wz-GaN with a cation-site In concentration of 8.33%, (0001) film biaxially strained by -3%, one Ga44In4N48 SQS, P reversal in 48 f.u., lowest path found, path unconstrained; PBEsol (remark: not checked against measurements); polarization reversal barrier: 126.0 meV per formula unit
formation of surface-bound Al(Me-amd) and C2H5 species from adsorbed Al(Me-amd)(C2H5) on the Al/Ru-terminated (110) facet of RuAl, Me-amd: N,N'-dimethylacetamidinate; optB88-vdW//rev-vdW-DF2 (remark: the same calculation in rev-vdW-DF2 missed its lab check); activation barrier relative to the adsorbed reactant: 0.23 eV
NO adsorbed on Al/Cu-terminated θ-CuAl2(101); rev-vdW-DF2 (remark: this method missed its lab check on binding energies); harmonic ΔG_ads at 200 °C, 10 Pa: -1.85 eV; harmonic ΔG_ads at 300 °C, 10 Pa: -1.59 eV; harmonic ΔG_ads at 400 °C, 10 Pa: -1.34 eV
dissociation of adsorbed H2O into adsorbed OH and H on PF3-precovered Mo(110) (3.6 PF3 per nm²), lateral cell area: 1.12 nm²; harmonic transition-state theory on rev-vdW-DF2 (remark: this method missed its lab check on clean surfaces' barriers; any barrier to entering the layer is left out); decadic logarithm of the reactive sticking coefficient at 300 °C in the absence of blocking by the layer: 0.0
Fd-3m diamond containing 2.8×10²¹ cm⁻³ of substitutional Si (1.56% of all C sites), periodic dopants in the neutral charge state, lattice vectors of the r2SCAN-relaxed undoped host, spin-orbit effects omitted; LAK on r²SCAN geometries (remark: not checked against measurements); shift of the valence band maximum on doping, referenced to the host atomic cores: 0.136 eV; fraction of spectral weight preserved at the valence band edge: 94 %; Si character of the VBM: 3.4 %; doping-induced conduction band edge shift (aligned at the host cores): -0.046 eV; spectral weight PKm(k) of the conduction band edge state: 97 %; Si character of the CBM: 4.1 %
amorphous InGaZnO_x (In/Ga/Zn molar ratio 3/1/2), O atom (bonded to 1 In, 1 Ga and 1 Zn; 3.91 Å from the defect) at interstitial H (charge -1; as a hydroxyl; nearest metals Ga at 2.3 Å, Zn at 2.6 Å, In at 2.7 Å, Ga at 2.8 Å and In at 2.8 Å); r2SCAN (remark: such values missed their lab check; a learned potential made the glass; it may ionize in a larger cell; metals trap two of the electrons, and in HSE06 such forms are almost never as stable as charge +1); electric quadrupole coupling constant C_Q of the O-17 nucleus: -3.46 MHz; electric-field-gradient (EFG) asymmetry η: 0.88
tetragonal PbTiO3 (space group P4mm), Ni on Ti's site; r²SCAN with HSE06 band edges (remark: a further charge may be stable; this method missed its lab check); most positive thermodynamically stable charge state: 1 e; lowest stable charge state q: -2 e
gaseous MoO(OMe)2, name: dimethoxooxomolybdenum; binary-encounter-Bethe (BEB) theory on G0W0 levels//ωB97X-D3(BJ) (remark: not checked against measurements; a ground state's spin is unsure); total EI cross section (8 eV): 0.156 Å²; total EI cross section (10 eV): 0.616 Å²; total EI cross section (12 eV): 1.20 Å²; total EI cross section (15 eV): 2.86 Å²; total EI cross section (20 eV): 6.16 Å²; total EI cross section (30 eV): 11.0 Å²
vacancy-compensated Er-doped ZrO2 in the antipolar Pbca structure, 6.25% Er on cation sites, 1.56% V_O on O sites, lattice-matched to the polar phase's (001) plane under -2% biaxial strain, own minimum-energy orientation, cation disorder from a single Zr30Er2O63 SQS; PBEsol (remark: not checked against measurements); shortest pseudocubic lattice parameter: 4.963 Å; intermediate pseudocubic lattice constant: 5.159 Å; maximum pseudocubic lattice parameter: 5.269 Å
aluminum antimonide, manganese atom occupying an aluminum lattice site, q = -1, S = 5/2, without phonon–carrier scattering, n_def = 1×10²⁰ cm⁻³; PBEsol (partly with r²SCAN force constants) + T-matrix and Boltzmann transport (remark: the same calculation in r2SCAN missed its lab check on dopants that give free carriers; the defect's scattering is probably a little low; leaves out scattering by the defect's spin or reorientation); mean defect-induced phonon scattering rate at 0.5 THz: 0.073 ns⁻¹; mean defect-induced phonon scattering rate at 1 THz: 2.4 ns⁻¹; mean defect-induced phonon scattering rate at 1.5 THz: 70 ns⁻¹; mean defect-induced phonon scattering rate at 2 THz: 46 ns⁻¹; mean defect-induced phonon scattering rate at 3 THz: 12 ns⁻¹
beta-silicon nitride (space group P6_3/m), technetium atom occupying a silicon lattice site, M_tot = 1 μ_B at q = -2, M_tot = 0 μ_B at q = -3, metastable state at q = -3; HISS (remark: one charge is never the lowest (negative U)); ΔQ (-2/-3): 3.56 amu^½ Å; maximum displacement of any atom between the q = -2 and q = -3 geometries: 0.31 Å
Co (space group P63/mmc), step along [0001] on the (10-10) surface, unreconstructed, terrace ending in a close pair of planes, one layer high, from the vicinal (2-1-10) surface with terraces 3.7 Å wide, lowest-energy edge termination in PBEsol, whose least coordinated atom is Co with 7 neighbours; r²SCAN+rVV10 on rescaled PBEsol geometries (remark: this method missed its lab check); ledge formation energy per edge repeat unit: 499 meV; formation energy per unit length of step edge: 124.5 meV/Å
surface reaction HCOOH* → CHOH* + O* on the (111) face of rhodium at an initial methylcyclopentadienyl (MeCp) coverage of 1.9 nm⁻², lateral cell area: 1.57 nm²; r²SCAN+rVV10//rev-vdW-DF2 (remark: the same calculation in rev-vdW-DF2 missed its lab check on clean surfaces' barriers; the slab's lower magnetic state isn't used); activation barrier relative to the adsorbed reactant: 0.93 eV; Ea,rev (from separately adsorbed products): 0.88 eV; apparent activation energy relative to the gas-phase reactant: 0.14 eV
a-SiO2 with a free-OH surface coverage of 1.4 groups/nm², etch step (*O)3SiF + HF(g) + NH3(g) → (*O)2SiF2 + *OH + NH3(g) (HF breaking the Si-O back bond, with NH3 as the proton's relay), Si site, starting coordination 1 F (1.58 Å) + 3 O (1.62, 1.64, 1.66 Å), rupture of the 1.66 Å bond, lateral cell area 1.45 nm²; rev-vdW-DF2//r²SCAN+rVV10 (remark: r2SCAN+rVV10 missed its lab check on barriers; a barrierless path may exist; a higher saddle may lie on the way; one patch of a glass that a learned potential made; one site of one small amorphous model; the saddle covers only a later part of the step; the surface is metastable, as it has a lower form); energy barrier measured from the path's initial state: 0.04 eV; transition-state energy relative to the separated reactants: -1.51 eV
Ge substituting for Cu at the Σ5 (210)[001] symmetric tilt grain boundary in fcc Cu, one Ge atom per 0.14 nm² of boundary, pulled along its normal at 0 K with the lateral lattice held, 30-site bicrystal 3.6 Å across at its narrowest with boundaries 12 Å apart, strain counted from the clean bicrystal's length, tension positive; PBEsol (remark: not fully relaxed); normal stress at 21% strain: 9.8 GPa; normal stress at 24% strain: 9.6 GPa
amorphous InGaZnO_x (In/Ga/Zn molar ratio 2/1/3), O atom (bonded to 1 In and 3 Zn at 1.97 to 2.14 Å), quenched, defect-free, sample ID 6; LAK on r²SCAN geometries (remark: such values missed their lab check; a learned potential made the glass); electric quadrupole coupling constant C_Q of the O-17 nucleus: 2.59 MHz
germanium, bismuth–tin complex (Bi_Ge–Sn_Ge), at the measured lattice, charge +1, atom: Ge with 3 Ge at 2.43 to 2.44 Å and 1 Bi at 2.67 Å, 2.7 Å from the defect; HSE06 ΔSCF on r²SCAN geometries (remark: such values missed their lab check; one k-point can split like atoms by about 0.3 eV); Ge 2p binding energy shift with respect to the pristine bulk: 0.37 eV
orthorhombic antimony selenide, zirconium atom occupying an antimony lattice site, Wyckoff position 4c, coordinated by 5 Se at an average distance of 2.84 Å; HSE06 (remark: this method missed its lab check); most positive thermodynamically stable charge state: 1 e; lowest stable charge state q: -1 e
zircon-type hafnium silicate, antimony atom occupying a hafnium lattice site, total magnetization (μB): 0 for q = -3, 1 for q = -4; r2SCAN (remark: one charge is never the lowest (negative U); such values missed their lab check); ΔE_rel at q = -3, initial geometry q = -4: 1.40 eV; electron–phonon coupling strength (Huang–Rhys factor) in charge state -3, from the geometry of charge state -4: 45; effective vibrational energy ħΩ of the charge -3 state along the -3/-4 configuration coordinate: 26 meV; effective vibrational energy ħΩ of the charge -4 state along the -3/-4 configuration coordinate: 25 meV; PL FWHM (0 K, hole capture, initial charge -4): 0.56 eV
the intermediate in the aqueous oxidation of the Si-Si bond of SiH(OH)2-SiH3 (a cluster model of silicon) by ClO⁻, 3 further explicit waters, etchant at 1 mol/L, multistep oxidation; at this point: adduct; ωB97M-V/SMD//B3LYP-D4; WBI of the Si–Si bond to the leaving group: 0.84; intrinsic atomic orbital partial charge on the central silicon atom: 1.24 e; IAO atomic charge on the departing Si atom: 0.28 e
the reactant complex of the gas-phase abstraction Rh(MeCp)(chd) + F → Rh(cyclo[CH2CHCHCHCHCH])(MeCp) + HF, doublet; chd: 1,3-cyclohexadiene; ωB97X-D3(BJ); carbon–hydrogen distance for the bond that the reaction cleaves: 1.10 Å; MBO of the C–H bond that breaks in the reaction: 0.91; r(F–H) for the bond made in the reaction: 2.17 Å; Mayer bond order (MBO) of the F–H bond created during the reaction: 0.00
orthorhombic nickel monosilicide (space group Pnma), randomly distributed Mo_Ni substitutional defects, Ni-site fraction 12%, overall site fraction 6.2/100; PBEsol (remark: a cell changed shape, which a film might not allow); mass density: 6.19 g/cc; ΔV/V0 vs. the defect-free crystal with equal site count (uncertainty ≥ 0.5 percentage points): 3.6 %
bare Si(100), with buckled dimers (p(2×2)), one impact of a neutral 25 eV Ar atom, incident at 75° from the normal, on a line that passes 0.90 Å from Si at the top and 1.96 Å from Si 0.7 Å below the top, slab at 0 K, depths below the host's highest atom, negative above it; r²SCAN molecular dynamics (remark: one trajectory, not a mean); rise in potential energy 36.9 fs into the simulation: 0.22 eV; rise in potential energy 42.9 fs into the simulation: 0.15 eV; rise in potential energy 66.8 fs into the simulation: 0.61 eV; rise in potential energy 86.7 fs into the simulation: 4.54 eV; rise in potential energy 92.1 fs into the simulation: 3.59 eV; rise in potential energy 125.5 fs into the simulation: 1.85 eV
As2Se3 (space group C2/m), Re on As's site, on the 4i site with 6 Se neighbours at a mean 2.68 Å; r²SCAN+rVV10 (remark: the spin is unsure); number of unpaired electrons (q = +2): 2; number of unpaired electrons (q = +1): 3; number of unpaired electrons (q = -1): 1; m_loc(Re), q = +2, PAW-sphere projection: 1.37 μ_B; m_loc(Re), q = +1, PAW-sphere projection: 2.00 μ_B; m_loc(Re), q = -1, PAW-sphere projection: 0.68 μ_B